Simulation summary

At the r2SCAN level, Mn dissolved in ScAl (space group No. 221) (Δμi ≤ 0 and vacancy E_f ≥ 0 as the only bounds on the rich limits, no limits from other compounds) (remark: this method missed its lab check; this route is in doubt) shows an activation energy for Sc-vacancy-mediated diffusion at equilibrium under Sc-rich conditions, referenced to the most stable site of 3.84 eV, an activation energy for Al-vacancy-mediated diffusion at equilibrium under Sc-rich conditions, referenced to the most stable site of 3.23 eV, an activation energy for Sc-vacancy-mediated diffusion at equilibrium under Al-rich conditions, referenced to the most stable site of 1.84 eV and an activation energy for Al-vacancy-mediated diffusion at equilibrium under Al-rich conditions, referenced to the most stable site of 5.17 eV.